First-principles data

ωB97M-V/SMD//B3LYP-D4 with no outer waters predicts that [Al(CH₄N₂O)(H₂O)₅]³⁺ in aqueous solution (octahedral, singlet, ligand bound by 1 carbonyl O; ligand, in any protonation state: urea) has a Wiberg bond order from Al to the ligand's carbonyl O of 0.46, a lowest Al–OH2 Wiberg bond index of 0.35 and a highest WBI among the Al–H2O bonds of 0.38.